When tetragonal C3 Ge4 Si1 (I-42m) is calculated with LC-ωPBE (remark: doubtful: it includes the strain energy of another functional's geometry), the mixing energy relative to Si<sub>5</sub>C<sub>3</sub> and Ge<sub>5</sub>C<sub>3</sub> in the I-42m structure is 73.33 meV atom⁻¹. We ran HSE06 on monoclinic C3 Ge3 Si2 (Cm) (remark: doubtful: it includes the strain energy of another functional's geometry) and found that its mixing energy relative to Si<sub>5</sub>C<sub>3</sub> and Ge<sub>5</sub>C<sub>3</sub> in the I-42m structure is 47.61 meV atom⁻¹.